First-principles data

Task: estimate the transition-state theory on r2SCAN+rVV10 (no better than guessing on published processes) result for the initial uptake of RuO4 after the inhibitor iodoethane (100 Pa; a layer with a one-molecule gap in each cell wherever it stays) on bare Ru(0001) versus methylated amorphous SiO2 (a model of SiOCH), with 2.8 Si-CH3 and 1.4 OH per nm² (precursor at 10 Pa) (remark: this method missed its lab check on sticking probabilities; first steps on ideal surfaces, not a film's selectivity; one patch of a glass that a learned potential made; the slab may have a lower form; this approach missed its lab check on selectivity; uptake on Ru(0001) may be too high; uptake on SiOCH may be too low).
Answer: log10 of the uptake rate on Ru(0001) over that on SiOCH (150 °C) 13.2, log10 of the uptake rate on Ru(0001) over that on SiOCH (250 °C) 11.5 and log10 of the uptake rate on Ru(0001) over that on SiOCH (350 °C) 10.2